According to HSE06 on r2SCAN geometries, an O atom (bonded to 4 Zn at 1.99 to 2.03 Å) in amorphous In-Ga-Zn oxide (In:Ga:Zn = 2:1:3) (defect-free, quenched sample 6) (remark: such values missed their lab check; a learned potential made the glass) has an electric quadrupole coupling constant C_Q of the O-17 nucleus of -2.98 MHz.
At the r2SCAN level, Mg on Si's site near Si on Co's site in CoSi2 (cobalt silicide) [Fm-3m] shows a relaxation volume V_rel calculated with a supercell of 192 lattice sites of 13.8 Å^3, a nearest defect atom–Co distance of 2.39 angstrom and a Bader charge of the Mg defect atom of 1.59 e.
At the rev-vdW-DF2 level, the band of the symmetric W-F stretch of F bonded to Ru and W (one mode per cell) at the reacting site after the step WF6 → WF5* + F* on Ru(0001) with a (2×2) O adlayer at quarter-monolayer coverage in hcp hollows (A_cell = 1.0 nm²) (remark: the product may have lower forms) shows a d_avg of the bonds involved in the stretching mode of 1.973 angstrom.
According to HSE06, the point defect Re_Si in 4H-SiC (4H polytype, charge +1, spin 1, on the quasi-cubic site of Si, about C3v symmetry, nucleus: Si with 4 C at 1.87 to 1.91 Å, 3.09 Å from the atom with the most spin, mean of 3 alike) (remark: the isotropic part lacks core polarization) has a ²⁹Si Fermi contact term of -27.7 MHz and a ²⁹Si anisotropic hyperfine parameter b (with A∥ = a + 2b) of -2.28 MHz.
At the r2SCAN+rVV10 with HSE06 band edges level, the point defect W_Mg in ordered Mg0.5Zn0.5Se [P-4m2] (alloy with ordered site occupancies) (remark: such peaks were too low in GaN) shows a peak emission energy Eem for hole capture at charge +1 (if radiative) of 1.09 eV.
At the one-shot HSE06 on r2SCAN+rVV10 orbitals and geometries level, anatase TiO2 (101) (bulk I41/amd, free-standing slab, 6 cation layers) ((2×1) slab cell, clean, 2 Lu-for-Ti substitution and 1 V_O per 39 Å² surface unit cell, dopants at the slab centre) (remark: not checked against measurements; one-shot gaps come out too wide in this compound; the k-mesh can miss a band edge; 4f levels left out) shows an EA (higher-vacuum-level surface) of 4.36 eV, an electron affinity χ at the face with the lower vacuum level of 3.87 eV and a calculated band gap Eg (counting any surface states) of 4.06 eV.
According to HSE06, interstitial H (charge 0; as H on metal; nearest metals Zn at 1.7 Å, In at 2.7 Å, In at 2.7 Å, In at 2.8 Å and In at 3.0 Å) in amorphous In-Ga-Zn-O (In:Ga:Zn = 4:1:1) (remark: not checked against measurements; a learned potential made the glass) has an energy relative to the average of the two neighboring charge states, positive if this configuration is never stable, with only the hydride counted at -1 of 2.22 eV.
At the ωB97M-V/C-PCM//B3LYP-D4 level, neutral Si–N hydrolysis of Si(OH)3-NHSiH3 (Si3N4 cluster model) in water (associative pathway in pure water, 2 extra explicit H2O) (remark: this method missed its lab check; ωB97M-V's Si-N barriers are far below those from measured etch rates) shows an activation free energy at 25 °C (largest rise from the reactants or any earlier minimum) of 96.1 kJ mol⁻¹ and a log10 of the Eyring rate constant per bond (s⁻¹) in pure water at 25 °C of -4.0.